First-principles data

compound  system  functional  remark  result
reaction in which aqueous F⁻ cleaves the Si-Br bond of SiH₃-Br  associative attack at 1 molar etchant, with 3 more water molecules included explicitly  ωB97M-V/SMD//B3LYP-D4  this method missed its lab check; rough, as its top isn't a saddle  in vacuo electronic energy contribution to the free energy of activation at 25 °C -26.0 kJ/mol; continuum solvation term of the activation Gibbs energy ΔG‡ at 25 °C 10.7 kJ/mol; ΔZPVE term in ΔG‡ (25 °C) 4.3 kJ/mol; thermal enthalpy term ΔH‡_therm of the Gibbs energy of activation at 25 °C 3.9 kJ/mol; entropic component of the activation free energy (−TΔS, 25 °C) 37.8 kJ/mol
the Al vacancy on Al-terminated D022 Al3Ti(001)  ideal cut, lowest-energy termination  r²SCAN  not checked against measurements  effective formation energy E_f,eff at T = 300 °C, referenced to the stoichiometric bulk 0.69 eV
cubic In₂O₃  carbon replacing indium, at the 24d position, 6 × O at ⟨d⟩ = 2.19 Å  DD-RSH-CAM + a hydrogenic model with r²SCAN's band mass  the host's gap may be too wide; this method missed its lab check  transition level ε(+/0) measured from the VBM 3.65 eV; transition level ε(+/0) measured down from the CBM 0.03 eV
the reaction AlH2Cl* → AlH2* + Cl* on Mo(110)  -  rev-vdW-DF2  this method puts whole depositions too far uphill  reaction energy with each species adsorbed separately -0.22 eV
bare monoclinic HfO2(-111)  C atom (bonded to O and 2 C, and to O of the surface) of intact adsorbed hexafluoroacetylacetone (enol), coverage 0.76 per nm²  r²SCAN ΔSCF on r²SCAN+rVV10 geometries  its lab check passed, but had no case like this; at best metastable, as a reacted form is lower  C 1s core-electron binding energy (CEBE) from the adsorbate-free substrate's vacuum level on a scale anchored to one measured line 294.23 eV
alpha-Si₃N₄  manganese replacing silicon, 6c Wyckoff site, 4 N neighbors, mean distance 1.74 Å  r²SCAN  -  net atomic charge of Mn from Bader analysis, defect charge state +1 1.74 e; net atomic charge of Mn from Bader analysis, defect charge state 0 1.69 e; net atomic charge of Mn from Bader analysis, defect charge state -1 1.58 e; net atomic charge of Mn from Bader analysis, defect charge state -2 1.36 e
single gas-phase pair of neutral B and Ag atoms  lowest state found, E(AB) − E(A) − E(B)  scalar-relativistic MP2  not checked against measurements  two-body interaction energy at 1.5 Å separation 0.591 eV; two-body interaction energy at 1.6 Å separation -0.737 eV; two-body interaction energy at 1.8 Å separation -1.869 eV
Si–O bond cleavage in Si(OSiH₃)₂F-OSiH₃ (a cluster model of SiO₂) by H₃PO₄ in aqueous solution  associative attack at 1 molar etchant, with 3 more water molecules included explicitly  PBE0-D3(BJ)/SMD//B3LYP-D4  this method missed its lab check; the change with temperature is unreliable  log₁₀(k_TST/s⁻¹) per bond (80 °C, [etchant] = 1 M) 2.4; log₁₀(k_TST/s⁻¹) per bond (160 °C, [etchant] = 1 M) 2.3